Calculated properties

Formula; Symmetry; Case; Theory; Remark; Calculated band gap [eV]
Heusler Ni2CuSn; -; uniaxial strain ∥ [110]: +2%; HSE03; -; 0.00
Ge7Si6C3; R3m, rhombohedral; -; r²SCAN; -; 0.00
Ti-Ru compound Ti5Ru3; P4/mmm, tetragonal; -; HISS; -; 0.00
Ti8MnWCo2; C2/m; +1.5% shear strain between [100] and [010]; HSE; -; 0.00
tungsten oxide (WO2); I4_1/amd, tetragonal; -; HSE; -; 0.00
tungsten titanium selenide (W2TiSe6); P-6m2, hexagonal; -; HSE; doubtful: so small a gap may close between the k-points; 0.09
Co4P4Se3S; R3, rhombohedral; -; HSEsol; -; 1.69
rocksaline MgWN2; -; -; HSE; -; 1.58